With vdW-DF-C09, we obtain for RhPd2Pt6 (space group Immm) (remark: doubtful: it includes the strain energy of another functional's geometry) a ΔE_mix vs. I4/mmm RhPt8 and I4/mmm RhPd8 of -15.86 meV per atom.